Computed values

Calculations on tetragonal TiRhGa5 (space group P4/mmm, #123) with r2SCAN meta-GGA yield an absorption of a small sphere in water (400 to 700 nm) of 12 μm²/μm³ and an absorption of a small sphere in water (700 to 1350 nm) of 6.3 μm²/μm³.